DFT results

largely disordered MoY in contact with HfO2 by r²SCAN (remark: a learned potential made the glass) -> work function of the parted electrode 2.980 eV, unrelaxed work of separation 4.173 J/m²